Task: estimate the DFT-r2SCAN result for NbCrB3 (Cmcm).
Answer: ħω_p 2.72 eV, Fermi-surface rms average of v_F 2.68 ×10⁵ m/s, ρλ 20.2 ×10⁻¹⁶ Ω m², smallest principal plasma frequency 2.57 eV, ω_p,max 2.93 eV and ρλ product along the best axis 17.9 ×10⁻¹⁶ Ω m²

Q: What does DFT-r2SCAN give for AlTeS2 (No. 166)?
A: The ħω_p is 4.18 eV, the Fermi-surface rms average of v_F is 7.25 ×10⁵ m/s, the ρλ is 22.1 ×10⁻¹⁶ Ω m², the smallest principal plasma frequency is 1.25 eV, the ω_p,max is 5.04 eV and the ρλ product along the best axis is 15.6 ×10⁻¹⁶ Ω m².

Task: estimate the DFT-r2SCAN result for La8CoRhPd2 (P2/m).
Answer: ħω_p 2.31 eV, Fermi-surface rms average of v_F 2.84 ×10⁵ m/s, ρλ 28.0 ×10⁻¹⁶ Ω m², smallest principal plasma frequency 2.08 eV, ω_p,max 2.70 eV and ρλ product along the best axis 20.9 ×10⁻¹⁶ Ω m²

Task: estimate the DFT-r2SCAN result for La2Ag3ZnIn4 (P-4m2).
Answer: ħω_p 4.60 eV, Fermi-surface rms average of v_F 6.27 ×10⁵ m/s, ρλ 15.3 ×10⁻¹⁶ Ω m², smallest principal plasma frequency 3.90 eV, ω_p,max 4.92 eV and ρλ product along the best axis 13.7 ×10⁻¹⁶ Ω m²

Task: estimate the DFT-r2SCAN result for YSc4Rh5 (P4/mmm).
Answer: ħω_p 4.35 eV, Fermi-surface rms average of v_F 6.06 ×10⁵ m/s, ρλ 17.0 ×10⁻¹⁶ Ω m², smallest principal plasma frequency 4.19 eV, ω_p,max 4.65 eV and ρλ product along the best axis 14.0 ×10⁻¹⁶ Ω m²

Q: What does DFT-r2SCAN give for La2Mg6Sn3 (P-62m)?
A: The ħω_p is 1.60 eV, the Fermi-surface rms average of v_F is 3.83 ×10⁵ m/s, the ρλ is 76.7 ×10⁻¹⁶ Ω m², the smallest principal plasma frequency is 1.49 eV, the ω_p,max is 1.80 eV and the ρλ product along the best axis is 64.3 ×10⁻¹⁶ Ω m².

Q: What does DFT-r2SCAN give for Sc3MnIn3Ge2 (No. 189)?
A: The ħω_p is 1.77 eV, the Fermi-surface rms average of v_F is 2.34 ×10⁵ m/s, the ρλ is 40.4 ×10⁻¹⁶ Ω m², the smallest principal plasma frequency is 1.66 eV, the ω_p,max is 1.96 eV and the ρλ product along the best axis is 30.7 ×10⁻¹⁶ Ω m².

Task: estimate the DFT-r2SCAN result for MgNi2Zn (No. 123).
Answer: ħω_p 5.03 eV, Fermi-surface rms average of v_F 6.52 ×10⁵ m/s, ρλ 13.4 ×10⁻¹⁶ Ω m², smallest principal plasma frequency 4.39 eV, ω_p,max 6.10 eV and ρλ product along the best axis 8.83 ×10⁻¹⁶ Ω m²

Task: estimate the DFT-r2SCAN result for La2NiAg (No. 11).
Answer: ħω_p 3.33 eV, Fermi-surface rms average of v_F 3.58 ×10⁵ m/s, ρλ 17.1 ×10⁻¹⁶ Ω m², smallest principal plasma frequency 2.68 eV, ω_p,max 4.04 eV and ρλ product along the best axis 11.8 ×10⁻¹⁶ Ω m²

Q: What does DFT-r2SCAN give for LaAu4Ge2 (No. 65)?
A: The ħω_p is 5.37 eV, the Fermi-surface rms average of v_F is 8.78 ×10⁵ m/s, the ρλ is 15.5 ×10⁻¹⁶ Ω m², the smallest principal plasma frequency is 5.12 eV, the ω_p,max is 5.64 eV and the ρλ product along the best axis is 14.0 ×10⁻¹⁶ Ω m².

Q: What does DFT-r2SCAN give for YbNi2H6 (No. 191)?
A: The ħω_p is 2.35 eV, the Fermi-surface rms average of v_F is 1.69 ×10⁵ m/s, the ρλ is 22.9 ×10⁻¹⁶ Ω m², the smallest principal plasma frequency is 2.27 eV, the ω_p,max is 2.48 eV and the ρλ product along the best axis is 21.7 ×10⁻¹⁶ Ω m².

Task: estimate the DFT-r2SCAN result for CoPt8Cu2 (No. 12).
Answer: ħω_p 3.45 eV, Fermi-surface rms average of v_F 2.83 ×10⁵ m/s, ρλ 13.8 ×10⁻¹⁶ Ω m², smallest principal plasma frequency 3.19 eV, ω_p,max 3.64 eV and ρλ product along the best axis 11.7 ×10⁻¹⁶ Ω m²